DFT results

Q: What does PET-OMat-S (machine-learned potential) give for hexagonal TiPdNiAl [P6̄m2] (-1% biaxial strain in the (10-10) plane)?
A: The elastic strain energy is 2.338 meV atom⁻¹ and the mean biaxial stress (tension positive) is -2.523 GPa.

Task: estimate the EAM (force field) result for CoPd5 [P-6m2] (-0.8% biaxial strain in the (0001) plane).
Answer: elastic strain energy 2.000 meV atom⁻¹ and mean biaxial stress (tension positive) -2.867 GPa